* SiSe2 (P6_3/mmc): HSE06+D3(BJ) (remark: doubtful: it includes the strain energy of another functional's geometry) energy per atom referenced to the C2221 structure 398.2 meV per atom
* RbCrI3 (C2/m), ferromagnetic (001) planes stacked antiferromagnetically: DFT-PBEsol density ρ 4.768 g/cc, average nearest-neighbor distance 2.934 Å
* Co4Al3Ge (Pmmm), uniaxial strain ε = -3% along [001]: DFT-PBEsol average volume per atom 11.3 Å³/atom
* TiRhCoCd (F-43m): WC electronic density of states near the Fermi level (within about 0.2 eV) 0.310 states/eV per atom, mean magnitude of the group velocity on the Fermi surface 3.314 10⁵ m/s
* Cd2Sn2PSb3 (C2): hybrid DFT (HSE06) calculated band gap Eg 0.28 eV
* VCrP (P-62m): DFT-PBEsol average volume per atom 11.6 Å³/atom
* Zr2TiCN2 (P3m1): BLYP calculated band gap Eg 0.00 eV
* Cu2SiSe4 (I-42m): DFT-PBEsol E_f -0.21 eV per atom